First-principles data

| compound | space group | theory | remark | result |
|---|---|---|---|---|
| MnCaTlCl<sub>6</sub> | #147 | HSE06 | - | magnitude of the largest Mn magnetic moment within atomic spheres 4.39 Bohr magnetons |
| Th2Fe17 | R-3m | r2SCAN | - | electric field gradient V<sub>zz</sub> at Th -9.23 ×10²¹ V/m²; asymmetry parameter η of the Th EFG tensor 0.00; Th NQCC (absolute value) 694 MHz; highest Th NQR frequency 208 MHz |
| Al<sub>4</sub>CoFe<sub>3</sub> | #123 | r2SCAN | metallic, and in good metals electrons carry most of the heat | bulk modulus divided by modulus of rigidity 1.47; compressional wave velocity 7.00 km s⁻¹; transverse wave speed c<sub>T</sub> 4.18 km s⁻¹; v<sub>m</sub> 4.63 km s⁻¹; Debye temperature (Θ<sub>D</sub>) 597 K; κ<sub>min</sub> 1.6 W/(m·K) |
| Fe<sub>7</sub>Mn<sub>2</sub>Hf<sub>3</sub> | #166 | r2SCAN | - | electric field gradient V<sub>zz</sub> at Mn -5.20 ×10²¹ V/m²; asymmetry parameter η of the Mn EFG tensor 0.00; Mn NQCC (absolute value) 41.5 MHz; highest Mn NQR frequency 12.4 MHz |
| Ag<sub>5</sub>SrTe<sub>4</sub> | #71 | r2SCAN+rVV10 | - | absorption cross section per unit volume of a small sphere in water from 400 to 700 nm 6.1 μm²/μm³; absorption cross section per unit volume of a small sphere in water from 700 to 1350 nm 9.7 μm²/μm³ |
| In<sub>5</sub>Co<sub>2</sub>Hf<sub>4</sub> | #10 | r2SCAN | - | In 5p PDOS per atom integrated over occupied states 2.2; centre of gravity of the occupied In 5p states with respect to the Fermi energy -3.14 eV |
| La<sub>5</sub>Si<sub>5</sub>I<sub>3</sub> | #12 | r2SCAN+rVV10 | - | Fermi-level DOS including spin-orbit effects 0.34 per eV per atom |
| CrNiTe<sub>4</sub> | #12 | r2SCAN+rVV10 | - | net magnetization 0.00 μ_B/atom |
| In<sub>2</sub>BaF<sub>8</sub> | #12 | r2SCAN | - | F 2p PDOS per atom integrated over occupied states 5.7; occupied F 2p band center relative to the valence band maximum -1.64 eV |
| τ-Al<sub>3</sub>Ni<sub>20</sub>B<sub>6</sub> | - | r2SCAN | - | electric field gradient V<sub>zz</sub> at B 0.27 ×10²¹ V/m²; asymmetry parameter η of the B EFG tensor 0.00; B NQCC (absolute value) 0.265 MHz; highest B NQR frequency 0.133 MHz |
| BaRbCl<sub>3</sub> | #161 | r2SCAN+rVV10 | - | electron density-of-states effective mass 0.49 m_e; conduction-band effective DOS at 300 K 8.5e+18 per cm³; spacing of the two lowest CBs 1.10 eV; m<sub>h</sub>* 20 m_e; m<sub>dh</sub>* 27 m_e; 300 K effective density of valence-band states N<sub>V</sub> 3.5e+21 per cm³ |
| NiCaAs<sub>2</sub> | #119 | r2SCAN | - | bare intraband plasma frequency ħω_p 4.94 eV; minimum Drude plasma frequency over polarization directions 4.54 eV; ħω of the lowest plasmon 15.56 eV; solar absorptance of an opaque sample 48 %; luminous transmittance of a 10 nm thick film 34 %; hyperbolic bandwidth 0.00 eV |
| Cr(SH)S | Pnma | r2SCAN | - | electron effective mass along [100] 0.39 m_e; m<sub>e</sub>*[010] 0.64 m_e; m<sub>e</sub>* along c 0.70 m_e |
| ScCsPo<sub>2</sub> | #194 | r2SCAN + SOC | - | valence-band spin-splitting energy 0.00 meV; k-linear spin-splitting coefficient of the valence band 0.00 eV Å; spin-orbit-induced spin splitting in the conduction band 0.00 meV; CB spin-splitting coefficient α 0.00 eV Å |
| RhSc<sub>4</sub>Ge<sub>8</sub> | #25 | r2SCAN | - | reflectance (λ = 450 nm) 53 %; reflectance (λ = 550 nm) 54 %; reflectance (λ = 633 nm) 53 %; reflectance (λ = 650 nm) 53 % |
| PtBa<sub>4</sub>As | #140 | r2SCAN | metallic, and in good metals electrons carry most of the heat | bulk modulus divided by modulus of rigidity 2.72; compressional wave velocity 2.57 km s⁻¹; transverse wave speed c<sub>T</sub> 1.28 km s⁻¹; v<sub>m</sub> 1.43 km s⁻¹; Debye temperature (Θ<sub>D</sub>) 125 K; κ<sub>min</sub> 0.24 W/(m·K) |